Calculated properties

CH3CH(CH2)CH3 group transfer from adsorbed Al(CH3CH(CH2)CH3)F2 to the Al-terminated Al3Ti(110) surface leaving adsorbed AlF2 by harmonic transition-state theory on rev-vdW-DF2 (remark: this method missed its lab check on barriers; an earlier saddle may be higher; no saddle was found on the path) → 200 °C forward rate constant, log10(k/s⁻¹) 8.1, 300 °C forward rate constant, log10(k/s⁻¹) 9.2, 400 °C forward rate constant, log10(k/s⁻¹) 9.9, log10 of the reverse rate constant in s⁻¹ at 300 °C, per site at unit coverages 13.1, log10 of the reactive sticking probability at 300 °C 0.0
InGaZnO4 with an amorphous structure, In atom (bonded to 5 O; 2.90 Å from the defect) at interstitial H (charge -1; as H on metal; nearest metals Ga at 1.6 Å, Zn at 1.7 Å, In at 2.9 Å, Zn at 3.0 Å and Zn at 3.5 Å) by DFT-r2SCAN (remark: such values missed their lab check, which had only other elements; a learned potential made the glass; usually not the lowest form at this charge; includes a lasting rearrangement of the glass) → ¹¹⁵In quadrupolar coupling constant C_Q 151 MHz, asymmetry parameter of the nuclear quadrupole interaction 0.82
cadmium hafnate (CdHfO3) [R3c] by HSE06 on r2SCAN+rVV10 geometries → theoretical bandgap 4.09 eV
bare Mo(110), reaction MoO2Cl2 → MoO2Cl* + Cl* at a full inhibitor layer of ethanethiol (bound by EtSH → C2H5S* + ½ H2; 5.9 per nm²), less one molecule per cell,, 1.54 nm² cell by optB88-vdW//r2SCAN+rVV10 (remark: not checked against measurements; from a constrained structure, not a true saddle; the top may be a constrained point on the way into the layer) → saddle-point energy relative to the isolated reactants -1.08 eV
substitutional Hf at a site 2.2 Å below the Ti(0001) surface by BEEF-vdW on rescaled rev-vdW-DF2 geometries (remark: the same calculation in rev-vdW-DF2 missed its lab check on pure metals; magnetic, but relaxed without spin) → substitutional formation energy E_form (Hf supplied by solid hafnium, Ti removed to solid titanium) 0.20 eV
graphite(0001), one impact of a neutral 5 eV Ar atom, incident at 60° from the normal, on a line that passes 1.79 Å from C at the top and 1.37 Å from C at the top, slab at 0 K by PBEsol molecular dynamics (remark: not checked against measurements; one trajectory, not a mean) → exit energy of the reflected Ar 3.84 eV, ratio of outgoing to incoming kinetic energy for scattered argon 76.9 %
rutile cell of 8 TiO2 formula units with 4 Ti replaced with Al and 2 O atoms removed, most stable of the configurations tested, unstressed by DFT (LDA) (remark: not checked against measurements; the rutile cell is probably only metastable) → energy relative to 0.5 rutile TiO2 + 0.25 corundum Al2O3 423.4 meV per formula unit
one argon atom on defect-free free-standing hexagonal bilayer SiO2 by transition-state theory on rev-vdW-DF2 on r2SCAN+rVV10 geometries (remark: not checked against measurements; rough, by a factor of ten or more; no tunnelling) → log10 of the permeation rate per pore in s⁻¹ from the gas at 1 bar and 25 °C -14.0, log10 of the permeation rate per pore in s⁻¹ from the gas at 1 bar and 400 °C -2.9
gaseous B2(OH)4⁺, doublet, cation of: tetrahydroxydiboron by ωB97X-D3(BJ) (remark: the ion is at best metastable) → ZPVE 1.770 eV
bare TiN(100), ordered monolayer of the thiol C8H18S (R-SH → RS* + ½ H2, R = octyl), 4.48 molecules per nm², 2 per cell by rev-vdW-DF2 → number of gauche defects in the tails 0 per cell, average number of molecule–surface bonds 2 per molecule, mean d(S_mol–Ti_surf) 2.62 Å
SrIrP (strontium iridium phosphide) [P2_13], geometry optimized at the r²SCAN level by r2SCAN with spin–orbit coupling → resistivity–mean free path product, constant-λ approximation 39.9 ×10⁻¹⁶ Ω m²
gaseous W(CF3)Cl5, name: pentachloro(trifluoromethyl)tungsten by ωB97X-D3(BJ) → net atomic charge of tungsten in the Hirshfeld scheme 0.53 e, Hirshfeld charge q(CF₃) -0.14 e, algebraically smallest Hirshfeld charge of an individual chlorine atom -0.14 e, maximum Hirshfeld partial charge among the Cl atoms -0.04 e
wurtzite GaN doped with 4.17% B on the cation sites, σ = 0, single SQS configuration, Ga46B2N48 by DFT (LDA) (remark: not checked against measurements) → k_t^2 1.5 %
amorphous phase of In-Ga-Zn-O with 1:3:2 cation stoichiometry, O atom (neighbours Ga at 1.88 Å (which has 4 O), Ga at 1.91 Å (4 O), Zn at 2.00 Å (5 O), In at 2.30 Å (5 O)), quenched structure 3, no defects, broadening of 1 eV, energy axis shifted so the ZnO peak matches experiment by r2SCAN with half a core hole (remark: not checked against measurements; a learned potential made the glass) → oxygen K-edge photoabsorption cross section at peak 1 of 2 0.86 Mb, σ_abs at O K-edge peak 2 of 2 1.48 Mb
amorphous SiO2 with 4.1×10¹⁴ OH/cm², reaction O-H* + HfCp(NMe2)3 → O-Hf(C5H5)(NMe2)2* + HNMe2 (HfCp(NMe2)3 = (cyclopentadienyl)tris(dimethylamido)hafnium) at a full inhibitor layer of butyltrihydroxysilane (bound by Si(nBu)(OH)3 + H* → SiC4H11O2* + H2O; 2.8 per nm²), less one molecule per cell,, 1.45 nm² periodic slab model by optB88-vdW//r2SCAN+rVV10 (remark: not checked against measurements; one patch of a glass that a learned potential made; the slab has a lower form) → saddle-point energy relative to the isolated reactants -1.53 eV, transition-state destabilization by the inhibitor (positive if raised), inhibited minus uninhibited surface at their respective best sites 0.37 eV, reaction energy from the separated reactants to the adsorbed products -2.17 eV, reaction energy from the separated reactants to the separated products -1.24 eV
Ir(111), with a quarter layer of O in fcc hollows (2×2), surface O atom (bonded to Ir, and to Si of the adsorbate; 0.8 Å above the adsorbate-free surface's top heavy atom) beside reacted SiMeCl3 (split into CH3Cl2Si (on Ir and O) and Cl (on Ir)), coverage 0.98 per nm² by r2SCAN+rVV10 (remark: other products may be lower) → d(O–Ir) 2.02 Å, O–Si bond length to the adsorbate 1.58 Å
C2H4(ads) on Si0.5Ge0.5(100)-(2×1)-Cl, with two Cl per dimer, one on each atom, coverage 0.82 per nm², reacted: 1 of its C on 1 Ge, 1 of its C on 1 Si, inserted into a surface bond, and in the surface 1 Ge-Si bond opened by r2SCAN+rVV10 (remark: not checked against measurements; one random arrangement of the alloy; other products may be lower) → reactive adsorption energy E_ads vs. gas-phase adsorbate (more negative = stronger binding) -0.75 eV
CH3CCH(ads) → CH3CC(ads) + H(ads) on Si-terminated RhSi(011) (MnP type, axes b < a < c) by r2SCAN+rVV10//rev-vdW-DF2 (remark: the same calculation in rev-vdW-DF2 missed its lab check) → intrinsic activation energy of the surface step, from the adsorbed reactant 1.19 eV, apparent activation energy relative to the gas-phase reactant -1.10 eV
Ti-doped m-Hf0.5Zr0.5O2 (P21/c), 6.25 cat% Ti, in-plane lattice fixed to the polar phase's (111) plane at -1% biaxial strain, most stable orientation of this phase, one Hf15Zr15Ti2O64 special quasirandom structure by DFT (LDA) (remark: not checked against measurements; the monoclinic phase is strongly distorted) → energy referenced to the polar Pca21 film 28.8 meV per formula unit
aqueous [GeF4-F]⁻, before any attack on the bond shown by the dash by B3LYP-D4/C-PCM → Ge–F distance to the leaving group 1.768 Å
w-AlN with 25% of the cation sites occupied by Mg and 25% by Zr (dopants in fully substituted c-axis columns), Al24Mg12Zr12N48 supercell, cell shape and volume relaxed to zero stress by DFT-PBEsol → ε_⊥^S (static, E ⊥ c) 10.34, c-axis static dielectric constant, strain-clamped 18.43
amorphous In2O3, H atom (of a hydroxyl; nearest O at 0.976 and 2.17 Å; its O has In at 2.17 Å (which has 6 O), In at 2.37 Å (6 O), In at 2.45 Å (5 O)) at an O vacancy holding two H (charge +2; as one H on metal and a hydroxyl; the missing O was bonded to 4 In; nearest metals In at 2.0 Å, In at 2.3 Å, In at 2.4 Å, In at 3.0 Å and In at 3.7 Å) by HSE06 on r2SCAN geometries (remark: such values missed their lab check, which had only other elements; a learned potential made the glass) → nuclear quadrupole coupling constant C_Q of ²H 0.267 MHz, asymmetry parameter of the nuclear quadrupole interaction 0.05
zirconium nitride (ZrN) [Fm-3m], Va(Zr) migration, host-atom diffusion by optB86b-vdW on r2SCAN geometries (remark: not checked against measurements; activation energies built on it missed their lab check) → migration energy for three-dimensional diffusion 4.50 eV
crystalline germanium (Fd-3m) with 3.4×10²⁰ cm⁻³ of bismuth impurities occupying 0.781% of the lattice sites, non-SOC calculation, ordered array of neutral impurities, host at its undoped r2SCAN lattice constants, conduction band edge defined at L by TASK on r2SCAN geometries (remark: the same calculation in HSE06 missed its lab check; the band edge that is followed isn't the host's outermost in this method) → theoretical E_g(charged) − E_g(neutral) for the undoped host with as many extra electrons in jellium -0.006 eV